{"formula": "NaAuSe2", "sg": "P21/c", "case": "(010) surface, 16.7 Å film", "xc": "PBEsol", "surface energy [J/m²]": 0.70}
{"formula": "hexagonal HfTiSi", "sg": "P6̄2m", "case": "(101̄0) face, 12.0 Å film", "xc": "rev-vdW-DF2", "remark": "doubtful: it includes the strain energy of another functional's geometry", "surface energy [J/m²]": 2.65}
{"formula": "tetragonal Ba₉In₄", "sg": "I4/m", "case": "(1 0 1) face, 10.8 Å film", "xc": "PET-OMAD-S (machine-learned potential)", "surface energy [J/m²]": 0.27}
{"formula": "monoclinic Ni₂Ge₃O₈", "sg": "C2/m", "case": "(1 0 0) face, 9.4 Å film", "xc": "PBEsol", "surface energy [J/m²]": 0.48}
{"formula": "hexagonal Zr₃MnAl₃Si₂", "sg": "P6̄2m", "case": "(101̄0) face, 5.7 Å film", "xc": "r2SCAN", "surface energy [J/m²]": 1.72}
{"formula": "Pb3CdSnS5", "sg": "R3m", "case": "(11-20) surface, 6.1 Å film", "xc": "vdW-DF2", "remark": "doubtful: it includes the strain energy of another functional's geometry", "surface energy [J/m²]": 0.46}
{"formula": "orthorhombic Zr₆Ru₅Pd", "sg": "Immm", "case": "(0 0 1) face, 13.8 Å film", "xc": "r2SCAN", "surface energy [J/m²]": 2.07}
{"formula": "monoclinic Pb₂O₃ (lead sesquioxide)", "sg": "P2₁/c", "case": "(0 0 1) face, 14.4 Å film", "xc": "MACE-MPA-0 (machine-learned potential)", "surface energy [J/m²]": 0.62}
{"formula": "orthorhombic Ra₂AuO₃", "sg": "Immm", "case": "(0 0 1) face, 13.4 Å film", "xc": "r2SCAN+SOC", "surface energy [J/m²]": 0.51}
{"formula": "tetragonal Hf₂Ir", "sg": "I4/mmm", "case": "(0 0 1) face, 15.6 Å film", "xc": "MACE-MPA-0 (machine-learned potential)", "surface energy [J/m²]": 1.75}
{"formula": "cubic Ca₃Ni₄In₄", "sg": "I4̄3m", "case": "(0 0 1) face, 11.5 Å film", "xc": "PET-OMat-S (machine-learned potential)", "surface energy [J/m²]": 1.01}
{"formula": "tetragonal Mn₂NiAl₃", "sg": "P4/mmm", "case": "(1 1 0) face, 7.8 Å film", "xc": "HISS", "remark": "doubtful: it includes the strain energy of another functional's geometry", "surface energy [J/m²]": 1.27}